Simulation summary

| formula | symmetry | system | functional | remark | result |
|---|---|---|---|---|---|
| (110)-oriented Bi1 Tl1 surface | F-43m, No. 216 | 7.4 Å thick | PBE | - | work function 4.17 eV |
| zinc-blende BeSe | - | Cl-on-Se substitution, substituted fraction x = 1/27 | TPSS | doubtful: it includes the strain energy of another functional's geometry | substitution energy 1.94 eV |
| Ge1 Si1 W1 | P4/mmm, No. 123 | - | PBEsol | - | density of states within about 0.4 eV of the Fermi level 0.203 states/eV per atom; shear modulus (Hill average) 169.6 GPa; Young's modulus (Hill average) 401.6 GPa; elastic constant C11 388.0 GPa; elastic constant C12 133.3 GPa; elastic constant C13 100.5 GPa |
| (001)-oriented Mg1 O1 surface | - | 12.6 Å thick | PBEsol | - | mean distance to the nearest neighbour 2.099 Å; distance between the film's outermost nuclei 10.58 Å; shortest distance between two atoms 2.088 Å |
| SnGeSi2O8 | C2 | - | r2SCAN | - | volume 15.1 Å³/atom |
| In1 O3 Sc1 | R3c, No. 161 | - | SCAN | - | theoretical smallest direct gap 3.583 eV |
| (001)-oriented monoclinic CoSb2 surface | P21/c, No. 14 | 5.8 Å thick | PBE | - | density of states within about 0.2 eV of the Fermi level 0.663 states/eV per atom |
| GaAl2As3 | I-4m2 | (100) surface, 6.0 Å film | PBE+D3(BJ) | - | ionization energy 5.12 eV |
| Ga1 Se1 | - | neutral Ga-site vacancy in a sheet, periodic cell with 36 atoms | PBE | doubtful | net spin moment of the cell 0.459 μB; largest spin moment on one atom 0.009 μB |
| Ge1 Pt2 | P31m, No. 157 | neutral Pt-site vacancy (10-fold site), periodic cell with 27 atoms | r2SCAN | - | density of states within about 0.4 eV of the Fermi level 0.232 states/eV per atom |
| ordered In0.5Ga0.25Al0.25As | R3m, No. 160 | neutral Ga-on-As antisite (next to 1 Al and 3 In), periodic cell with 32 atoms | LDA | - | net spin moment of the cell 0.000 μB; largest spin moment on one atom 0.000 μB |
| MoSeTe | R3m | sheet, 3 layers | PBE+D3(BJ) | - | theoretical band gap 0.30 eV |
| C1 Ge1 Si6 | P3m1, No. 156 | In-on-Ge substitution, substituted fraction x = 1/4 | r2SCAN | doubtful: it includes the strain energy of another functional's geometry | substitution energy 1.37 eV |
| Al2 Ga3 In1 P6 | P1, No. 1 | - | HSE06 | doubtful: it includes the strain energy of another functional's geometry | energy of mixing from Ga2AlP3 and In2AlP3 in the Imm2 structure 7.962 meV/atom |
| (010)-oriented Ge5 Nb1 Si1 W2 surface | Cm, No. 8 | 9.3 Å thick | PBE | - | work function 4.27 eV |
| (0001)-oriented Na3As-type Na3Sb surface | - | 9.5 Å thick | PBEsol | - | mean distance to the nearest neighbour 3.082 Å; distance between the film's outermost nuclei 7.609 Å; shortest distance between two atoms 3.069 Å |
| InGaAl2O6 | Cm | - | PBE | - | mean electronic relative permittivity 3.678; long-wavelength refractive index (mean over directions) 1.918 |
| ordered MgGe0.5Si0.5O3 | R3, No. 146 | In-on-Si substitution, substituted fraction x = 1/4 | LDA | doubtful: it includes the strain energy of another functional's geometry | substitution energy 6.77 eV |
| (001)-oriented Mg4 O1 Sb2 surface | I4/mmm, No. 139 | 7.2 Å thick | HSEsol | doubtful | work function 4.59 eV |
| (11-20)-oriented ordered Hg0.5Zn0.5Se0.5Te0.25S0.25 surface | R3m, No. 160 | 4.3 Å thick | PBE | - | ionization energy 5.60 eV |
| (001)-oriented C1 Si2 surface | Fd-3m, No. 227 | 4.0 Å thick | r2SCAN | doubtful | density of states within about 0.2 eV of the Fermi level 0.313 states/eV per atom |
| (101)-oriented rutile GeO2 surface | - | 12.1 Å thick | rigid-ion Morse (force field) | - | surface energy 2.14 J/m2 |
| Cd1 Mg9 O12 Zn2 | C2/m, No. 12 | - | PBE | - | formation energy -2.32 eV/atom |
| Mg1 Pb1 S1 Se1 | R3m, No. 160 | - | PBE | - | lattice constant a 4.036 Å; lattice constant c 20.30 Å; density 5.961 g/cm³; mean distance to the nearest neighbour 2.796 Å; shortest distance between two atoms 2.669 Å |